r2SCAN meta-GGA gives LuGaNb2O8 (Cm) an average distance d_avg from Ga to the 6 nearest atoms of 2.046 Å and an average distance d_avg from Lu to the 6 nearest atoms of 2.173 Å. PET-MAD-S 1.6 (machine-learned potential) gives VP2 (C2/m, No. 12) (uniaxial strain ε = +1.6% along [001]) (remark: without LO-TO splitting) a highest Γ-point phonon frequency of 417 cm⁻¹. DFT-LDA gives Zr2Ge (I4/mcm) a ΔEf of -0.82 eV/atom. r2SCAN meta-GGA gives TaCuNi (P63/mmc) (on the lattice of TaIrNi) a net magnetization of 0.00 μB per atom. GGA-PBEsol predicts that VNiC (P-62m, No. 189) (remark: without LO-TO splitting) has a highest Γ-point phonon frequency of 557 cm⁻¹. PET-MAD-S 1.6 (machine-learned potential) gives Ba3Mg2Cu2P4 (P-3m1, No. 164) (in the unit cell of Ba3Mg2Cu2As4) a lowest Γ-point phonon frequency excluding acoustic modes (imaginary reported as negative) of 46.96 cm⁻¹. HISS gives Ti3O (R-3c, No. 167) (in the unit cell of Zr3O) a lowest Γ-point phonon frequency excluding acoustic modes (imaginary reported as negative) of -125.8 cm⁻¹. r2SCAN meta-GGA predicts that CaSiF6 (Fm-3m, No. 225) (in the unit cell of CaTiF6) (remark: without LO-TO splitting) has a highest Γ-point phonon frequency of 651 cm⁻¹.